Calculated properties

Formula, Case, Functional, VBM depth below vacuum [eV]
MoS2, 2D sheet, revPBE, 5.83